Computed values

We ran TASK on missing N atom near the interface of a SiO2 film on GaN(1-100) (3.4 Å deep in GaN, measured from interface 2, 4-fold coordinated by Ga) (remark: one site in one model; the same calculation in HSE06 missed its lab check) and found that its effective correlation energy U (charge +2) is -0.17 eV, its effective correlation energy U (charge +1) is 2.50 eV and its effective correlation energy U (charge 0) is 0.12 eV. When O interstitial defect in a low-density amorphous InGaZnO4 network (5.53 g cm⁻³) (at a site where it rests at charge 0 as a peroxide ion, with O bonded to Ga at 1.86 Å, and O bonded to Zn at 2.12 Å, Zn at 2.14 Å, In at 2.22 Å) is calculated with DFT-r2SCAN (remark: a learned potential made the glass; not checked against measurements, and a related check on crystals missed; a single hole may be bound too weakly; one site in one model), the effective correlation energy U is -0.53 eV. We ran DFT-r2SCAN on a C vacancy near the interface of SiO2 on 4H-SiC(11-20) (3.8 Å inside the 4H-SiC as measured from interface 1, site with 4 bonds to Si) (remark: one site in one model; the same calculation in HSE06 missed its lab check) and found that its effective correlation energy U (charge +1) is 0.29 eV, its effective correlation energy U (charge 0) is 0.95 eV and its effective correlation energy U (charge -1) is 0.07 eV. We ran DFT-HSE06 on a-InGaZnO (In:Ga:Zn = 2:2:1) with one O atom replaced by N (O site originally coordinated by two Ga at 1.86 and 1.92 Å and one In at 2.17 Å) (remark: a learned potential made the glass; not checked against measurements, and a related check on crystals missed; a single hole may be bound too weakly; one site in one model) and found that its effective correlation energy U is 0.19 eV.